DFT results

1. potassium sulfide KS9 (space group C2/c, #15): r2SCAN+rVV10 G 5 GPa, modulus of elasticity 14 GPa